Task: estimate the DFT-r2SCAN result for the Li₄SeO₅ (100) surface (C2/c) (Li-terminated, with O and Li beneath).
Answer: mean in-plane tensile surface stress 0.1 N/m

Q: What does DFT-r2SCAN give for the RuLiO₂ (301) surface (Pnnm) (RuLiO2-terminated, with RuLiO2 beneath)?
A: The mean in-plane tensile surface stress is -2.1 N/m.

Q: What does r2SCAN+rVV10 give for the Nb₄SiTe₄ (010) surface (Pbam) (Te-terminated, with Te and Nb beneath)?
A: The mean in-plane tensile surface stress is 0.1 N/m.

Task: estimate the DFT-r2SCAN result for the MgCu4Sn-type Ni₄MgLa (100) surface (terminated by a half-occupied layer of Mg, with 2 Ni beneath).
Answer: mean in-plane tensile surface stress 1.7 N/m

Q: What does DFT-r2SCAN give for the Pt₃Ni (101) surface (I4/mmm) (terminated by a half-occupied layer of Ni, with Pt beneath)?
A: The mean in-plane tensile surface stress is 1.4 N/m.

Q: What does r2SCAN+U give for the WTaO₄ (111) surface (Cmmm) (terminated by 2 O, with TaW beneath)?
A: The mean in-plane tensile surface stress is 1.4 N/m.

Q: What does r2SCAN+rVV10 give for the NpCl₄ (101) surface (I4₁/amd) (Cl-terminated, with Cl and 2 Cl beneath)?
A: The mean in-plane tensile surface stress is 0.4 N/m.

Q: What does DFT-r2SCAN give for the Sn₃La₅ (0001) surface (P6₃/mcm) (terminated by a half-occupied layer of La, with La₃Sn₃ beneath)?
A: The mean in-plane tensile surface stress is 0.2 N/m.

Task: estimate the DFT-r2SCAN result for the (111) surface of AgO (P21/c) (ending in O over 2 Ag).
Answer: mean in-plane tensile surface stress 1.3 N/m

Task: estimate the DFT-r2SCAN result for the (101) surface of LaPd4In2 (I4/mmm) (ending in 2 Pd over In).
Answer: mean in-plane tensile surface stress 0.9 N/m

Q: What does DFT-r2SCAN give for the (100) surface of YPt3P (P4mm) (ending in half a plane of YPt over Pt2P)?
A: The mean in-plane tensile surface stress is 1.9 N/m.

Q: What does DFT-r2SCAN give for the TcUC₂ (001) surface (Pnma) (C-terminated, with U beneath)?
A: The mean in-plane tensile surface stress is -0.4 N/m.

Task: estimate the DFT-r2SCAN result for the (101) surface of FeCuSb (P4/nmm) (ending in Cu over Fe).
Answer: mean in-plane tensile surface stress -1.1 N/m

Q: What does DFT-r2SCAN give for the Al₈CoSc₂ (113) surface (P4/mmm) (terminated by 2 Al, with ScAl beneath)?
A: The mean in-plane tensile surface stress is 1.8 N/m.

Task: estimate the DFT-r2SCAN result for the Rh₂KP₂ (001) surface (I4/mmm) (terminated by a half-occupied layer of K, with P beneath).
Answer: mean in-plane tensile surface stress 0.1 N/m

Q: What does r2SCAN+rVV10 give for the C₁₂H₂₄Br₂FeN₂₄O₆ (11̄0) surface (P1̄) (terminated by O (out of NO₂), with H (out of 3 H), H, H (out of 3 H), Br (out of BrO), O (out of BrO), 2 H (out of 3 H), 2 H (out of 3 H), H, NO (out of NO₂) and C₂N beneath)?
A: The mean in-plane tensile surface stress is 0.0 N/m.